Formula; Space group; System; Method; Remark; Result
tetragonal ordered Mg0.5Hg0.5SiP2; I-4; Ag-for-Mg substitution, 1 in 8; vdW-DF2; -; "total magnetization of the cell 0.924 Bohr magnetons; largest local magnetic moment (spin contribution) 0.107 Bohr magnetons"
perovskite potassium nickel trifluoride; -; In-for-Ni substitution, 1 in 6; r2SCAN; doubtful: the moment doesn't fit the electron count, so bands are partly filled on this k-mesh; "total magnetization of the cell 1.233 Bohr magnetons; largest local magnetic moment (spin contribution) 1.672 Bohr magnetons"
hexagonal Ni2Mo3O8; P63mc; Nb-for-Mo substitution, 1 in 6; mTASK; doubtful: the cells may differ in a second way, such as a distortion that only some of them made, so their differences needn't come from the stated change; total magnetization of the cell 9.002 Bohr magnetons
tetragonal SrLu2O4 (strontium lutetium oxide); I41/amd; N-for-O substitution, 1 in 16; PBEsol; -; "total magnetization of the cell 0.999 Bohr magnetons; largest local magnetic moment (spin contribution) 0.479 Bohr magnetons"
tetragonal FrMnSb; P4/nmm; neutral Sb vacancy, 24-atom cell; HSE06; doubtful; "total magnetization of the cell 0.000 Bohr magnetons; largest local magnetic moment (spin contribution) 4.505 Bohr magnetons"
triclinic CaCrP2O7; P-1; neutral Ca vacancy, 44-atom cell; PBEsol; not the ground state; "total magnetization of the cell 14 Bohr magnetons; largest local magnetic moment (spin contribution) 3.036 Bohr magnetons"
Na2Cu3Ge4O12; P-1; Sb substituting for Ge (5-fold site), 1 in 8; HSE06; not the ground state; "total magnetization of the cell 5 Bohr magnetons; largest local magnetic moment (spin contribution) 0.768 Bohr magnetons"
tetragonal Cs2TlCl5; I4mm; neutral Cs vacancy, 32-atom cell; PBEsol; -; "total magnetization of the cell 0.952 Bohr magnetons; largest local magnetic moment (spin contribution) 0.063 Bohr magnetons"
RbKAuAs; Ama2; Cd substituting for Au, 1 in 8; PBEsol; doubtful; "total magnetization of the cell 0.250 Bohr magnetons; largest local magnetic moment (spin contribution) 0.011 Bohr magnetons"
rhombohedral La3Mn2Sb3O14; R-3m; In-for-Mn substitution (8-fold site), 1 in 4; optPBE-vdW; doubtful: the moment doesn't fit the electron count, so bands are partly filled on this k-mesh; "total magnetization of the cell 15.55 Bohr magnetons; largest local magnetic moment (spin contribution) 4.436 Bohr magnetons"
monoclinic Mg2MnO3; C2/m; Ca-for-Mg substitution, 1 in 8; r²SCAN+rVV10; -; "total magnetization of the cell 0.000 Bohr magnetons; largest local magnetic moment (spin contribution) 4.367 Bohr magnetons"
NaBiZr2O6; R3; Sn substituting for Bi, 1 in 4; LDA; -; "total magnetization of the cell 0.998 Bohr magnetons; largest local magnetic moment (spin contribution) 0.348 Bohr magnetons"
monoclinic ordered Cs0.5Rb0.5InO; Cm; neutral interstitial H atom, 36-atom cell; PBEsol+D3; -; "total magnetization of the cell 1 Bohr magnetons; largest local magnetic moment (spin contribution) 0.331 Bohr magnetons"
B20 iron monosilicide; -; Ag-for-Fe substitution, 1 in 32; r2SCAN; -; "total magnetization of the cell 31 Bohr magnetons; largest local magnetic moment (spin contribution) 1.788 Bohr magnetons"
monoclinic MgCdHgS3; Cm; neutral Hg vacancy (site 2 of 2), 24-atom cell; r2SCAN; doubtful: the moment doesn't fit the electron count, so bands are partly filled on this k-mesh; "total magnetization of the cell 1.778 Bohr magnetons; largest local magnetic moment (spin contribution) 0.405 Bohr magnetons"
ε-indium monoselenide; -; Cu-for-Se substitution (site 1 of 2), 1 in 16; LDA; doubtful; "total magnetization of the cell 0.005 Bohr magnetons; largest local magnetic moment (spin contribution) 0.000 Bohr magnetons"
rhombohedral NiPtO3; R-3; F-for-O substitution, 1 in 24; PBEsol; "not the ground state; doubtful"; total magnetization of the cell 15 Bohr magnetons
Hf2Zr2S3Se5; P1; neutral S vacancy (site 3 of 3), 24-atom cell; LDA; doubtful: the moment doesn't fit the electron count, so bands are partly filled on this k-mesh; "total magnetization of the cell 0.651 Bohr magnetons; largest local magnetic moment (spin contribution) 0.201 Bohr magnetons"
tetragonal Sn2TiO4; P42/mbc; W-for-Ti substitution, 1 in 4; MS0; doubtful; total magnetization of the cell 0.054 Bohr magnetons
palmierite-type strontium orthovanadate; -; Al-for-vanadium substitution, 25% Al; vdW-DF-cx; -; total magnetization of the cell 2 Bohr magnetons
trigonal RaFeTeO6; P312; neutral interstitial F atom, 27-atom cell; LDA+U; -; "total magnetization of the cell 11 Bohr magnetons; largest local magnetic moment (spin contribution) 3.529 Bohr magnetons"
Sr2CrNbO6; C2/m; F substituting for O (5-fold site), 1 in 18; r²SCAN+rVV10; not the ground state; "total magnetization of the cell 8 Bohr magnetons; largest local magnetic moment (spin contribution) 2.400 Bohr magnetons"
zinc-blende indium(III) nitride; -; Ni-for-In substitution, 1 in 16; PBEsol; -; "total magnetization of the cell 2.926 Bohr magnetons; largest local magnetic moment (spin contribution) 1.550 Bohr magnetons"
Cd2SnO4; Pbam; Co substituting for Sn, 1 in 4; r2SCAN; -; "total magnetization of the cell 1 Bohr magnetons; largest local magnetic moment (spin contribution) 0.901 Bohr magnetons"
tetragonal In5Al2As7; I-4m2; neutral As vacancy (site 3 of 4), 28-atom cell; HSE06; doubtful; "total magnetization of the cell 0.250 Bohr magnetons; largest local magnetic moment (spin contribution) 0.040 Bohr magnetons"
B-vanadium(V) oxide; C2/c; Co-for-vanadium substitution, 1 in 8; AM05; -; "total magnetization of the cell 2 Bohr magnetons; largest local magnetic moment (spin contribution) 0.971 Bohr magnetons"
tetragonal ordered Sr0.75Ca0.25F2; I4/mmm; Na-for-Ca substitution, 1 in 4; PBEsol; -; "total magnetization of the cell 0.978 Bohr magnetons; largest local magnetic moment (spin contribution) 0.075 Bohr magnetons"
orthorhombic LaInO3; Pnma; Re substituting for In, 12.5% Re; PBEsol; -; "total magnetization of the cell 2 Bohr magnetons; largest local magnetic moment (spin contribution) 1.099 Bohr magnetons"
Mn7PdN2; P4/mmm; S substituting for N, 1 in 8; HSE03; doubtful; total magnetization of the cell 107.6 Bohr magnetons
tetragonal HfGeO4 (hafnium germanate); I41/a; W-for-Ge substitution, 1 in 4; r2SCAN; -; "total magnetization of the cell 2 Bohr magnetons; largest local magnetic moment (spin contribution) 0.977 Bohr magnetons"
orthorhombic ordered MgSn0.5Si0.5N2; P2221; neutral Si vacancy, 32-atom cell; r²SCAN+D3(BJ); -; "total magnetization of the cell 4 Bohr magnetons; largest local magnetic moment (spin contribution) 0.725 Bohr magnetons"
CuAu-type copper indium sulfide; -; Pt-for-In substitution, 1 in 8; r2SCAN; doubtful: the moment doesn't fit the electron count, so bands are partly filled on this k-mesh; "total magnetization of the cell 1.889 Bohr magnetons; largest local magnetic moment (spin contribution) 0.644 Bohr magnetons"